Simulation summary

formula	case	theory	remark	intrinsic coercive field from the path's steepest slope (forward) [MV/cm]	intrinsic coercive field from the path's steepest slope (backward) [MV/cm]
Pca2₁ ZrO2 with 3.12% Sr on cation sites, compensated by vacancies on 1.56% of O sites	unstressed, one Zr31SrO63 SQS, uniform polarization inversion, SA-type oxygen displacement across the cation planes, Pbcm structure on the path	DFT (PBEsol)	the same calculation in r2SCAN+rVV10 missed its lab check; real films switch at far lower fields	15.1	15.1
polar orthorhombic (Pca21) ZrO2 with Ce on 18.8% of the cation sites	stress-free, one quasi-random Zr26Ce6O64 cell, uniform polarization reversal with oxygen crossing the cation planes, through Pbcm	r2SCAN meta-GGA	the same calculation in r2SCAN+rVV10 missed its lab check; real films switch at far lower fields	12.7	12.3
ZrO2 (Pca2₁) doped with Ce at 6.25% of the cation sublattice	biaxially strained (-1%) (111) film, single Zr30Ce2O64 SQS, coherent polarization reversal through the tetragonal structure	r2SCAN meta-GGA	the same calculation in r2SCAN+rVV10 missed its lab check; real films switch at far lower fields	7.6	7.8
Pca2₁ ZrO2 with 9.38% Ba on cation sites, compensated by vacancies on 4.69% of O sites	unstressed, one Zr29Ba3O61 SQS, uniform polarization inversion, SA-type oxygen displacement across the cation planes, Pbcm structure on the path	r2SCAN meta-GGA	the same calculation in r2SCAN+rVV10 missed its lab check; the polar phase is strongly distorted; includes an atom's hop to another site; real films switch at far lower fields	19.5	13.6
wurtzite GaN with Be on 4.17% of the cation sites and O on 4.17% of the anion sites	stress-free, one quasi-random Ga46Be2N46O2 cell, uniform polarization reversal through the layered hexagonal structure	r2SCAN+rVV10	this method missed its lab check; real films switch at far lower fields	37.3	37.5
cation-codoped polar orthorhombic ZrO2 containing Y (12.5% of cation sites) and Nb (12.5% of cation sites)	σ = 0, one Zr24Y4Nb4O64 SQS supercell, coherent polarization reversal with polar/spacer layer exchange	DFT-LDA	the same calculation in r2SCAN+rVV10 missed its lab check; real films switch at far lower fields	8.5	9.5
Pca2₁ Hf0.5Zr0.5O2 with 6.25% La on cation sites, compensated by vacancies on 1.56% of O sites	biaxially strained (0%) (001) film, single Hf15Zr15La2O63 SQS, coherent polarization reversal through the tetragonal structure	r2SCAN meta-GGA	the same calculation in r2SCAN+rVV10 missed its lab check; the tetragonal structure is distorted; real films switch at far lower fields	9.8	6.6
wurtzite Ga0.75Sc0.25N containing 16.7 at.% indium relative to total cations	zero pressure, single Ga28Sc12In8N48 SQS realization, uniform (no nucleation or domain walls) switching through the layered hexagonal structure	r2SCAN+rVV10	this method missed its lab check; real films switch at far lower fields	22.7	23.1